Computed values

When an O atom (bonded to 1 In and 2 Ga; 2.35 Å from the defect) at an O vacancy (charge 0; the missing O was bonded to 1 In, 2 Ga and 1 Zn; nearest metals Ga at 1.5 Å, Zn at 1.7 Å, Ga at 2.4 Å, In at 2.5 Å and In at 3.5 Å) in a-InGaZnO4 (cooling rate 270 K/ps) is calculated with r²SCAN (remark: such values missed their lab check; a learned potential made the glass), the C_Q(¹⁷O) is 5.65 MHz and the electric-field-gradient (EFG) asymmetry η is 0.30.